Calculated properties

According to PET-OMAD-S+D3(BJ) (machine-learned potential), Be2Zn3S5 in R3m (+2.4% strain along the [0001] axis, no transverse cell relaxation) has an energy difference ΔE with respect to the unstrained lattice of 5.137 meV atom⁻¹ and a uniaxial stress (tension positive) of 4.056 GPa. At the PET-OMat-S (machine-learned potential) level, AlB2-type CrB2 in P6/mmm (+3% biaxial strain in the (0001) plane) shows an energy difference ΔE with respect to the unstrained lattice of 22.71 meV atom⁻¹ and an average in-plane normal stress (+ tensile, − compressive) of 15.70 GPa. According to DFT-r2SCAN, tetragonal CaTiO3 (biaxially strained by -4.5% in the (001) plane) has an energy difference ΔE with respect to the unstrained lattice of 53.67 meV atom⁻¹ and an average in-plane normal stress (+ tensile, − compressive) of -17.94 GPa. According to PET-MAD-S 1.6 (machine-learned potential), Rh5Sn3 in Cmmm (-3.6% biaxial strain parallel to (001), zero out-of-plane strain) has an energy difference ΔE with respect to the unstrained lattice of 50.98 meV atom⁻¹ and an average in-plane normal stress (+ tensile, − compressive) of -15.84 GPa. At the GFN1-xTB (tight binding) level, InGa4P2As3 in Imm2 (biaxially strained by -4.5% in the (001) plane) shows an energy difference ΔE with respect to the unstrained lattice of 30.08 meV atom⁻¹ and an average in-plane normal stress (+ tensile, − compressive) of -4.809 GPa. According to PET-OMat-S (machine-learned potential), TiTaIrNi5 in Pmm2 (-1.5% biaxial strain parallel to (010), zero out-of-plane strain) has an energy difference ΔE with respect to the unstrained lattice of 9.115 meV atom⁻¹ and an average in-plane normal stress (+ tensile, − compressive) of -8.107 GPa. At the DFT-HSE06 level, CrV3P4 in Pm (biaxially strained by -2% in the (001) plane) shows an energy difference ΔE with respect to the unstrained lattice of 10.44 meV atom⁻¹ and an average in-plane normal stress (+ tensile, − compressive) of -6.894 GPa. At the MACE-MPA-0 (machine-learned potential) level, TiNb5NiPt in Pmm2 (+1.5% biaxial strain parallel to (100), zero out-of-plane strain) shows an energy difference ΔE with respect to the unstrained lattice of 10.25 meV atom⁻¹ and an average in-plane normal stress (+ tensile, − compressive) of 6.209 GPa. According to PET-OMat-S (machine-learned potential), CsK2TlCl4 in P2/m (biaxially strained by +1% in the (010) plane) has an energy difference ΔE with respect to the unstrained lattice of 0.563 meV atom⁻¹ and an average in-plane normal stress (+ tensile, − compressive) of 0.254 GPa. At the PET-OMat-S (machine-learned potential) level, Y6ScInN8 in P2/m (-0.8% uniaxial strain along [100]) shows an energy difference ΔE with respect to the unstrained lattice of 0.734 meV atom⁻¹ and a uniaxial stress (tension positive) of -2.100 GPa. According to DFT-PBEsol, HgPb3Se2Te2 in Cmmm (biaxially strained by +2.4% in the (010) plane) (remark: doubtful) has an energy difference ΔE with respect to the unstrained lattice of 13.00 meV atom⁻¹. According to rev-vdW-DF2, Hg3GeO4 in P1 (+1.5% biaxial strain parallel to (100), zero out-of-plane strain) has an energy difference ΔE with respect to the unstrained lattice of 3.851 meV atom⁻¹ and an average in-plane normal stress (+ tensile, − compressive) of 2.504 GPa. According to DFT-PBEsol, CuAu-type NbIr (+2% strain along the [001] axis, no transverse cell relaxation) (remark: doubtful) has an energy difference ΔE with respect to the unstrained lattice of 8.265 meV atom⁻¹. According to HISS, WCr2PtC in P4/mmm (biaxially strained by +1% in the (001) plane) (remark: doubtful) has an energy difference ΔE with respect to the unstrained lattice of 2.644 meV atom⁻¹ and an average in-plane normal stress (+ tensile, − compressive) of 4.356 GPa. At the DFT-r2SCAN level, Ba2Ir3O8 in C2/m (biaxially strained by -1.2% in the (001) plane) shows an energy difference ΔE with respect to the unstrained lattice of 2.401 meV atom⁻¹ and an average in-plane normal stress (+ tensile, − compressive) of -1.872 GPa. According to PET-OMat-S (machine-learned potential), TaTiCo6 in Pmm2 (+1% biaxial strain in the (001) plane) has an energy difference ΔE with respect to the unstrained lattice of 2.315 meV atom⁻¹ and an average in-plane normal stress (+ tensile, − compressive) of 3.094 GPa. At the DFT-r2SCAN level, Cu2CdIn2Se5 in Cm (biaxially strained by +1.6% in the (001) plane) shows an energy difference ΔE with respect to the unstrained lattice of 2.614 meV atom⁻¹ and an average in-plane normal stress (+ tensile, − compressive) of 1.018 GPa. According to DFT-r2SCAN, Rb2K2AgAuP2 in Pm (biaxially strained by +1.5% in the (010) plane) has an energy difference ΔE with respect to the unstrained lattice of 1.848 meV atom⁻¹ and an average in-plane normal stress (+ tensile, − compressive) of 0.667 GPa. According to DFT (LDA), Cd6S2Se3Te in Cm (+1.6% biaxial strain in the (001) plane, other dimensions held) has an energy difference ΔE with respect to the unstrained lattice of 5.148 meV atom⁻¹ and an average in-plane normal stress (+ tensile, − compressive) of 1.823 GPa. According to PET-MAD-S 1.6 (machine-learned potential), Rh4CuAl3 in R-3m (+1% strain along the [1-100] axis, no transverse cell relaxation) has an energy difference ΔE with respect to the unstrained lattice of 1.344 meV atom⁻¹ and a uniaxial stress (tension positive) of 3.208 GPa. According to MACE-MPA-0 (machine-learned potential), PtNi4 in I4/m (+2.4% biaxial strain parallel to (001), zero out-of-plane strain) has an energy difference ΔE with respect to the unstrained lattice of 18.21 meV atom⁻¹ and an average in-plane normal stress (+ tensile, − compressive) of 9.510 GPa. According to PET-OMAD-S (machine-learned potential), Pb5S2Se2Te in C2/m (uniaxial strain ε = -2.25% along [010]) has an energy difference ΔE with respect to the unstrained lattice of 5.996 meV atom⁻¹ and a uniaxial stress (tension positive) of -3.138 GPa. According to PET-OMat-S (machine-learned potential), β-Li3PO4 (-3% strain along the [100] axis, no transverse cell relaxation) has an energy difference ΔE with respect to the unstrained lattice of 3.521 meV atom⁻¹ and a uniaxial stress (tension positive) of -3.916 GPa. According to DFT-PBEsol, BaAl4O7 in C2/c (+3.6% strain along the [001] axis, no transverse cell relaxation) (remark: doubtful: two programs disagree under PBEsol) has an energy difference ΔE with respect to the unstrained lattice of 10.00 meV atom⁻¹. According to PET-OMAD-S (machine-learned potential), Ni5GaP in P4/mmm (biaxially strained by +2% in the (100) plane) has an energy difference ΔE with respect to the unstrained lattice of 7.102 meV atom⁻¹ and an average in-plane normal stress (+ tensile, − compressive) of 4.873 GPa. At the PET-OMAD-S+D3(BJ) (machine-learned potential) level, In2Ga3As2Sb3 in R3m (+1.6% biaxial strain parallel to (0001), zero out-of-plane strain) shows an energy difference ΔE with respect to the unstrained lattice of 5.347 meV atom⁻¹ and an average in-plane normal stress (+ tensile, − compressive) of 1.873 GPa. According to DFT-PBEsol, Pt2Ag5Au5 in Pmmm (uniaxial strain ε = -2% along [010]) (remark: doubtful) has an energy difference ΔE with respect to the unstrained lattice of 1.877 meV atom⁻¹. At the MEAM (force field) level, CrMn2Co in Fm-3m (biaxially strained by +0.8% in the (110) plane) shows an energy difference ΔE with respect to the unstrained lattice of 1.300 meV atom⁻¹ and an average in-plane normal stress (+ tensile, − compressive) of 2.165 GPa. According to LAK, Cs2ScI5 in P4/mmm (-1.5% uniaxial strain along [001]) has an energy difference ΔE with respect to the unstrained lattice of 1.225 meV atom⁻¹ and a uniaxial stress (tension positive) of -0.486 GPa. According to PET-MAD-S 1.6 (machine-learned potential), BaZrAs2 in P6_3/mmc (biaxially strained by -1% in the (10-10) plane) has an energy difference ΔE with respect to the unstrained lattice of 2.186 meV atom⁻¹ and an average in-plane normal stress (+ tensile, − compressive) of -1.344 GPa. At the rev-vdW-DF2 level, B4N2PSb in Cm (biaxially strained by -2% in the (100) plane) (remark: doubtful) shows an energy difference ΔE with respect to the unstrained lattice of 10.80 meV atom⁻¹. At the PET-OMat-S (machine-learned potential) level, HfFe4Zr in F-43m (uniaxial strain ε = +1% along [001]) shows an energy difference ΔE with respect to the unstrained lattice of 0.618 meV atom⁻¹ and a uniaxial stress (tension positive) of 1.395 GPa.